Simulation summary

| Compound | Space group | System | Theory | Remark | Defect formation enthalpy ΔHf [eV] |
|---|---|---|---|---|---|
| Sr2NiGe2 | C2/m | neutral Sr vacancy (8-fold site), 30-atom cell, from the pure elements | GGA-PBEsol | - | 2.40 |
| Ga2PdPtCa | I-4m2 | neutral Ca vacancy defect, relative to the pure elements, supercell of 25 atoms | SCAN+rVV10 | - | 3.40 |
| ZnIr2Cr | P4/mmm | neutral interstitial H, relative to the pure elements, supercell of 32 atoms | GGA-PBEsol | - | 0.12 |
| Sn2Pb3SSe4 | I4/mmm | neutral Pb on the Sn site, relative to the pure elements, supercell of 30 atoms | SevenNet-0 (machine-learned potential) | - | -0.28 |
| MgZn4Se5 | I-4 | neutral Se interstitial, 30-atom cell, from the pure elements | MACE-MPA-0+D3(BJ) (machine-learned potential) | - | 1.66 |
| Sn3Ge3Si | P1 | neutral Ge vacancy defect (site 1 of 6), relative to the pure elements, supercell of 42 atoms | HSE06 hybrid DFT | doubtful: it includes the strain energy of another functional's geometry | 2.30 |
| TaTiO4 | P21/c | neutral Ti vacancy defect, relative to the pure elements, supercell of 36 atoms | GGA-PBEsol | - | 2.79 |
| NbTa2VC4 | I-4m2 | neutral Nb vacancy defect, relative to the pure elements, supercell of 32 atoms | PET-OMat-S (machine-learned potential) | - | 4.00 |
| Fe2LaSi | R3m | neutral Si on the Fe site (site 1 of 2), relative to the pure elements, supercell of 32 atoms | r2SCAN meta-GGA | - | -1.14 |
| WTi8CrC10 | C2/m | neutral W-on-Ti antisite (site 2 of 4), 40-atom cell, from the pure elements | GGA-PBEsol | doubtful | 1.00 |
| Pd2Cu3 | C2/m | neutral Cu vacancy (site 2 of 2), 30-atom cell, Cu-rich | r2SCAN meta-GGA | - | 1.24 |
| GaIn6Sb7 | P1 | neutral Sb on the In site (site 6 of 6), relative to the pure elements, supercell of 28 atoms | r2SCAN meta-GGA | doubtful | 1.72 |
| Y3Sc3IrTe2 | P31m | neutral Sc vacancy, 27-atom cell, from the pure elements | HSE06 hybrid DFT | doubtful: it includes the strain energy of another functional's geometry | 1.47 |
| LaRuGe3 | I4mm | neutral Ge vacancy (5-fold site), 25-atom cell, from the pure elements | PET-MAD-S 1.6 (machine-learned potential) | - | 1.94 |
| AuRh2La2 | Cmmm | neutral Au on the Rh site, relative to the pure elements, supercell of 25 atoms | r2SCAN meta-GGA | - | -0.17 |
| Cu2Pd9Cr | P4/mmm | neutral Pd on the Cr site, relative to the pure elements, supercell of 48 atoms | MACE-MPA-0 (machine-learned potential) | not the ground state | 0.29 |
| RhMnNb6 | Pm-3 | neutral Rh vacancy defect, relative to the pure elements, supercell of 32 atoms | MACE-MPA-0 (machine-learned potential) | - | 3.97 |
| Zn3MgS3Te | Pm | neutral Zn vacancy defect (site 2 of 3), relative to the pure elements, supercell of 32 atoms | r2SCAN meta-GGA | - | 3.38 |
| InSbSTe2 | P1 | neutral Te vacancy defect (site 2 of 4), relative to the pure elements, supercell of 30 atoms | rVV10 | - | 0.70 |
| AuNiBi2 | P-3m1 | neutral Bi vacancy, 36-atom cell, from the pure elements | PET-OMat-S (machine-learned potential) | - | 1.43 |
| Zr3Ti2Pt3 | P63/mcm | neutral Pt-on-Zr antisite, 32-atom cell, from the pure elements | PET-MAD-S 1.6 (machine-learned potential) | - | 0.18 |
| Co5Se8 | I-4m2 | neutral interstitial H, selenium-rich, 26 atoms/cell | mBEEF | doubtful: it includes the strain energy of another functional's geometry | 0.16 |
| ordered Mg0.5Zn0.5O | Pmc21 | neutral Mg vacancy defect (site 1 of 2), relative to the pure elements, supercell of 32 atoms | r2SCAN meta-GGA | - | 8.82 |
| Cu2GeSTe2 | Cm | neutral Ge vacancy defect, relative to the pure elements, supercell of 30 atoms | HSE06 hybrid DFT | doubtful: it includes the strain energy of another functional's geometry | 1.62 |